First-principles data

Calculations on the reaction EtOH → OEt* + H* (by O-H scission; EtOH = ethanol) on amorphous HfO₂ film surface with an areal OH density of 6.7/nm² (1.19 nm² cell) with rev-vdW-DF2//r²SCAN+rVV10 (remark: r2SCAN+rVV10 missed its lab check on barriers; one patch of a glass that a learned potential made) yield an E_TS − E_IS, with the adsorbed state as initial state (IS) of 0.55 eV and a transition-state energy relative to the separated reactants of -0.49 eV. With LAK on r²SCAN geometries, we obtain for a Ga atom (neighbours O at 1.82, 1.85 and 1.88 Å; H at 1.57 Å; nearest metal Ga at 2.98 Å; 1.57 Å from the defect) at interstitial H (charge -1; as H on metal; nearest metals Ga at 1.6 Å, Ga at 2.3 Å, In at 2.5 Å, Ga at 3.0 Å and Ga at 3.2 Å) in InGaZnO₄ quenched into the amorphous state at 270 K ps⁻¹ (remark: such values missed their lab check; a learned potential made the glass; usually not the lowest form at this charge) a C_Q(⁷¹Ga) of -15.0 MHz and a quadrupolar asymmetry parameter η_Q of 0.36. Calculations on a C vacancy near the SiO₂-covered polar faces of 4H-SiC (1.3 Å into the 4H-SiC from interface 1, the Si face, (0001), of 4H-SiC against SiO2, at a site bonded to 4 Si) with HISS (remark: one site in one model; the defect moves or rebonds away from this site; includes a wider rearrangement of the stack; the same calculation in HSE06 missed its lab check) yield an effective electron correlation energy, U_eff, of the defect in charge state +1 of 0.14 eV and an effective electron correlation energy, U_eff, of the defect in charge state 0 of 1.51 eV. Calculations on the reaction Al-O + H2O → Al-OH + H-O of one molecule with one Al-O bond in amorphous-phase Al₃O₃N (at one 1.74 Å bond picked for a low transition state, with the attacked Al bonded to 3 O and 1 N, and the leaving O to 3 Al at angles of 117° and 126° to the bond, with the molecule beside it, before it reacts) with r²SCAN+rVV10 (remark: a learned potential made the glass; other bonds change too) yield a d(Al–O) between the attacked and leaving atoms of 1.76 Å, a distance between the attacked Al and the O of the molecule of 2.88 Å, a distance between the O of the molecule and the transferred H of 1.03 Å and a distance of the transferred hydrogen atom from the leaving oxygen atom of 1.42 Å. Calculations on CsCl-type IrAl with a Σ13 (320)[001] symmetric tilt grain boundary with r²SCAN (remark: not checked against measurements) yield a separation energy of 3.01 J/m². With r²SCAN, we obtain for erbium-doped tetragonal ZrO₂ (space group P42/nmc) with Er on 6.25% of its cation sites and compensating vacancies on 1.56% of its O sites (stress-free, one quasi-random Zr30Er2O63 cell) (remark: the same calculation in r2SCAN+rVV10 missed its lab check) an energy above the polar orthorhombic phase (Pca2_1) of 4.5 meV per formula unit. Calculations on SiH2 adsorbed on Co/Si-terminated CoSi(100) with optB88-vdW//rev-vdW-DF2 (remark: the same calculation in rev-vdW-DF2 missed its lab check) yield a formation energy relative to SiH₄(g) and H₂(g) of -0.74 eV. With r²SCAN+rVV10, we obtain for the reaction O-H* + Hf(NEtMe)4 → O-Hf(NEtMe)3* + HNEtMe (first ligand exchange) on Ge(100)-(2×1) with one OH and one H per dimer, all OH on the same side of the dimer row (1.28 nm² cell) (remark: crowded by its periodic images) a zero-point vibrational energy (ZPVE) correction to the adsorption energy of the reactant before it reacts of 0.01 eV. With GGA-PBEsol, we obtain for the band of the antisymmetric deformation of CH3 bonded to C (mixed with the antisymmetric deformation of CH3 bonded to N; scissor of CH2 bonded to C and N; 5 modes per cell) at the reacting site after the step N-H* + Hf(NEtMe)4 → N-Hf(NEtMe)3* + HNEtMe on AlN(101̄0) slab with a single H adsorbed on every top-layer N and a single NH₂ on every top-layer Al (0.9 nm² cell) (remark: not checked against measurements; the product may have lower forms; rough, from few k-points) an absolute IR intensity A per cell (E ∥ surface, both directions summed) of 29 km/mol. With ωB97M-V//ωB97X-D3(BJ), we obtain for the pre-reaction adduct for gas-phase formation of MoO₂(CH₃O)Br and SiBr(OSiH₃)₃ from MoO₂Br₂ and Si(OCH₃)(OSiH₃)₃ (singlet; second reactant: a molecular model of a methoxy group; surface modeled: silica) (remark: not checked against measurements) a relative enthalpy ΔH at 298 K (isolated reactants taken as zero) of -55.5 kJ mol⁻¹. With r²SCAN on HSE06 geometries, we obtain for interstitial H in β-Si3N4 (P63/m) (charge 0, spin 1/2, about C3h symmetry, nucleus: Si with 4 N at 1.73 to 1.74 Å, 2.68 Å from the atom with the most spin, mean of 3 alike) (remark: this charge is never the stable one; the isotropic part lacks core polarization) a ²⁹Si Fermi contact term of -3.00 MHz and an axial spin-dipolar term b of the ²⁹Si A-tensor (A∥ = a_iso + 2b) of -0.49 MHz. Calculations on the Hᵢ defect in c-In₂O₃ (charge +1, no free-carrier scattering) with PBEsol (partly with r²SCAN force constants) + T-matrix and Boltzmann transport (remark: the same calculation in r2SCAN missed its lab check on dopants that give free carriers; the defect's scattering is probably a little low) yield a threshold defect concentration (10% decrease in lattice thermal conductivity κ_lat, 300 K) of 2.2e+20 cm⁻³. Calculations on the reaction Ta((CH3)3CN)(CH3NCH2)(N(CH3)2)2* → Ta((CH3)3CN)(N(CH3)2)2* + CH3NCH2* on Al-terminated Al3Ta(110) with RPBE//rev-vdW-DF2 (remark: this method puts whole depositions too far uphill) yield a ΔE_rxn (species adsorbed separately) of -0.08 eV. Calculations on the reaction Mo(CO)6 → Mo(CO)5* + CO* on pristine NiAl(110) (0.92 nm² cell) with RPBE//r²SCAN+rVV10 (remark: r2SCAN+rVV10 missed its lab check on barriers) yield an E_TS − E_IS, with the adsorbed state as initial state (IS) of -0.04 eV and a transition-state energy relative to the separated reactants of 1.40 eV. With r²SCAN, we obtain for the metal atom (of those within 4 Å) whose 1s level changes most at interstitial H (charge +1) in amorphous InZnO_x (In/Zn = 5/1) (remark: such values missed their lab check, which had only other elements; a learned potential made the glass) an absolute value of C_Q(¹¹⁵In), averaged over 5 In-occupied sites of 237 MHz, a lowest absolute value of C_Q(¹¹⁵In) across 5 sites occupied by indium of 132 MHz, an upper end of the range of ¹¹⁵In C_Q magnitudes at 5 indium sites of 313 MHz and a site-to-site variation in the absolute ¹¹⁵In quadrupole coupling constant C_Q (1σ, 5 indium sites) of 74 MHz. With ωB97X-D3(BJ), we obtain for the oxidative addition Ru(tmm)(CO)₂(g) + NH₃(g) → RuH(NH₂)(tmm)(CO)₂(g) (tmm: trimethylenemethane) a molar activation entropy from infinitely separated reactants along the singlet reaction path at 1 bar and 298 K of -150.0 J/(mol K) and a ΔZPVE from the separated reactants to the singlet TS of -3.1 kJ mol⁻¹. With RPBE//r²SCAN+rVV10, we obtain for the reaction F(g) → F(surface) on initially bare CoSi2(111), ending in a Si-Co-Si trilayer, after adsorbing 8.2 F per nm² (1.10 nm² cell) (remark: not checked against measurements) an avg. reaction energy, zero to current coverage of -4.82 eV. With r²SCAN, we obtain for vacancy-mediated migration of sodium in HfN (#225) (on Hf's site, paired with a vacancy of Hf) a QTAIM charge of Na in the ground-state configuration of 0.82 e, a m_Na, lowest-energy state of 0.0 μB, a relaxation volume in the lowest-energy state of -2.7 Å3 and a closest Na-N contact in the lowest-energy structure of 2.33 Å. With transition-state theory on rev-vdW-DF2//r²SCAN+rVV10, we obtain for the reaction [C5H14NSi]* + SiH2(NEt2)2 → NEt2* + [C5H14NSi]SiH2(NEt2)* (SiH2(NEt2)2 = bis(diethylamino)silane) at a full inhibitor layer of (dimethylamino)trimethylsilane (bound by SiMe3(NMe2) → SiC5H14N* + ½ H2; 2.0 per nm²) on bare tungsten(110) (1.48 nm² cell, gas at 10 Pa) (remark: not checked against measurements; from a constrained structure, not a true saddle; the final products' energy is unknown; with estimated vibrations) a log10 of the net rate per site in s⁻¹ at 150 °C, for this reaction in the absence of competing ones of -44.7, a log10 of the net rate per site in s⁻¹ at 250 °C, for this reaction in the absence of competing ones of -36.9 and a log10 of the net rate per site in s⁻¹ at 350 °C, for this reaction in the absence of competing ones of -31.5. Calculations on the band of the Si-O stretch of O bonded to Ru and Si (one mode per cell) at the reacting site after the step O-H* + Ru(EtCp)(dmpd) → O-Ru(EtCp)* + Hdmpd (dmpd = 2,4-dimethylpentadienyl) on OH-terminated α-cristobalite SiO₂(101) with 4.9 single Si-OH groups per nm² (1.6 nm² cell) with rev-vdW-DF2 (remark: such values missed their lab check in r2SCAN+rVV10; the product may have lower forms) yield a harmonic vibrational frequency of 981 cm-1. Calculations on the reaction MoOCl4 → MoOCl3* + Cl* at a full inhibitor layer of bis(dimethylamino)dimethylsilane (bound by SiMe2(NMe2)2 → SiC6H17N2* + ½ H2; 2.0 per nm²) on bare Mo(110) (1.54 nm² cell) with optB88-vdW//r²SCAN+rVV10 (remark: not checked against measurements; a product has no bond to the surface, and might desorb; the inhibitors move aside, over an unknown barrier) yield an E(adsorbed products) − E(separated reactants) of -3.11 eV. With ωB97M-V/C-PCM//B3LYP-D4 with no outer waters, we obtain for the reaction [Ru(NH₃)₄(H₂O)₂]²⁺ + NH₃ ⇌ [Ru(NH₃)₅(H₂O)]²⁺ + H₂O in aqueous solution (remark: the same calculation in ωB97M-V/SMD missed its lab check) a log K for binding at 25 °C of 6.0. Calculations on an O atom (bonded to 1 In, 1 Ga and 2 Zn; 3.03 Å from the defect) at an O vacancy holding two H (charge 0; as two H on metals; the missing O was bonded to 2 In and 2 Zn; nearest metals Zn at 2.1 Å, Zn at 2.2 Å, In at 2.2 Å, In at 2.5 Å and Zn at 3.5 Å) in amorphous InGaZnO_x (In/Ga/Zn molar ratio 1/1/2) with HSE06 on r²SCAN geometries (remark: such values missed their lab check; a learned potential made the glass) yield a ¹⁷O quadrupole coupling constant (C_Q) of 4.00 MHz. With r²SCAN+rVV10, we obtain for a Si atom (in H4NSi3; bonded to H and N, and to O and 2 Ru of the surface; one of 2 alike) of reacted trisilylamine (split into H4NSi3 (on O and Ru) and 5 × H (on Ru)) on (2×2)-O_hcp/Ru(0001) at θ_O = 0.25 (coverage 0.99 per nm²) (remark: other products may be lower) a d_Si-H of 1.48 Å, a d_Si-N of 1.93 Å, a length of the Si-O bond to the substrate of 1.72 Å, a shortest Si(adsorbate)–Ru(surface) bond length of 2.43 Å, a longest adsorbate–surface Si–Ru bond of 2.50 Å and a height h above the top non-H atom of the adsorbate-free slab of 0.8 Å.